| crystal | space group | system | method | result |
|---|---|---|---|---|
| SrPtIn | Pnma | (101) surface | DFT (r2SCAN) | surface energy 0.69 J/m2 |
| SrCa$_2$As$_2$ | #164 | - | DFT (r2SCAN) | bulk modulus 40 GPa |
| cubic CdS | #216 | Co interstitial | the study of a defect (r2SCAN, against HSE06's band edges) | defect's formation energy in mid-gap, under the growth that favours it 1.02 eV; interstitial's formation energy in mid-gap, from its element 1.02 eV |
| Mo2PtP | C2/m | - | DFT (r2SCAN) | volume 14.5 Å³/atom |
| NdMgNi4H4 | Pmn21 | - | DFT (r2SCAN) | bulk modulus 119 GPa |
| Y$_2$FeC$_2$ | #12 | - | r2SCAN+rVV10 | largest atomic moment 1.97 μB; magnetisation 0.00 T; size of the spin polarisation at Fermi level 0.00 %; lead of parallel spins over the best other order -139 meV per magnetic atom |
| CsIr$_2$In$_9$ | #191 | - | r2SCAN+rVV10 | formation energy -0.31 eV/atom |
| TlLaTe$_4$ | #125 | - | hybrid DFT (HSE06) | calculated band gap 0.81 eV |
| AgAsS | #62 | - | DFT (r2SCAN) | net magnetic moment 0.00 μB/atom |
| LaIn2Bi | P4/mmm | - | DFT (r2SCAN) | surface energy of the lowest termination of the easiest face 0.39 J/m²; work function of the lowest termination of the easiest face 4.05 eV |
| Y3Te2 | R-3m | - | DFT (r2SCAN) | density 5.57 g/cm³; energy above competing phases 61 meV/atom; cohesive energy 4.57 eV/atom; states at Fermi level 0.66 per eV per atom |
| CoSb2-type IrN$_2$ | - | - | r2SCANh | formation energy 0.31 eV/atom |
| β-Ca$_3$Al$_2$N$_4$ | - | neutral N vacancy | DFT (r2SCAN) | change of the net moment by a vacancy 1 μB |
| Ca$_4$Ta$_2$O$_9$ | #165 | Na interstitial | the study of a defect (r2SCAN, against HSE06's band edges, with one trapped carrier's self-interaction removed) | defect's formation energy in mid-gap, under the growth that favours it 0.55 eV; mid-gap cost of interstitial Na from its element 0.20 eV |
| NiAs-type MnSb(20$\bar{2}$1) surface | - | - | DFT (r2SCAN) | work function 4.35 eV |
| RhCu2Zn5 | I4/mmm | - | r2SCAN+rVV10 | calculated band gap 0.00 eV |